Lu3Ge4 (Cmcm); r²SCAN; mean interband ε2 from 800 to 2500 nm 26
C13H15F5OZn (P-1); r2SCAN+rVV10; field gradient Vzz (Zn) 17.8 ×10²¹ V/m²; field gradient's asymmetry (Zn) 0.85; quadrupole coupling size (Zn) 52.6 MHz; highest NQR line (Zn) 14.2 MHz; field gradient Vzz (O) 13.8 ×10²¹ V/m²; field gradient's asymmetry (O) 0.66
Se2Te2Y3 (C2/m); r2SCAN+rVV10; width of hyperbolic range 0.07 eV; mean interband ε2 from 800 to 2500 nm 2.8
F6RuTi (R-3); r2SCAN+U shifted to the HSE06 gap; refractive index at long wavelengths 2.21; electronic permittivity 4.89; refractive index at 589 nm 4.05; birefringence at long wavelengths 0.107; birefringence at 589 nm 0.447; onset of direct absorption at 1 per μm 2.07 eV
BaFeZnGa2 (P4/mmm); r²SCAN; electrons per atom (filled shells, Ba 5p) 5.9; band centre from the Fermi level (filled shells, Ba 5p) -13.67 eV; electrons per atom (filled shells, Fe 3d) 6.9; band centre from the Fermi level (filled shells, Fe 3d) -2.29 eV; electrons per atom (filled shells, Zn 3d) 10; band centre from the Fermi level (filled shells, Zn 3d) -7.13 eV
As4AtKO6 (P6/mmm); r2SCAN+rVV10; electron density of states mass 0.46 m_e; effective density of conduction states at 300 K 7.8e+18 per cm³; distance to the next conduction band 0.08 eV; hole mass 0.85 m_e; hole density of states mass 2.1 m_e; effective density of valence states at 300 K 7.7e+19 per cm³
HfSi2Zr2 (P4/mbm); r²SCAN; electrons per atom (filled shells, Hf 5d) 3.0; band centre from the Fermi level (filled shells, Hf 5d) -1.55 eV; electrons per atom (filled shells, Zr 4d) 3.2; band centre from the Fermi level (filled shells, Zr 4d) -1.93 eV; electrons per atom (filled shells, Si 3p) 3.0; band centre from the Fermi level (filled shells, Si 3p) -3.02 eV
CsH2InO8P2 (P2_1/c); r2SCAN shifted to the HSE06 gap; refractive index at 589 nm (at 36° from a) 1.62; refractive index at 589 nm (along b) 1.63; refractive index at 589 nm (at 40° from c) 1.64